DFT results

With r2SCAN molecular dynamics, we obtain for the recoil ejection of SiF2 from the surface of bare buckled-dimer Si(100)-p(2×2) + F (10.2 nm⁻²) (SiF2 group with 2 Si–Si bonds to the solid and its Si at 1.49 Å below the outermost atom, launched as a whole with 5.413 eV along the outward normal, 1.18 nm² surface cell, T = 0 K, single trajectory) a potential energy change at 244.73 fs of 3.90 eV.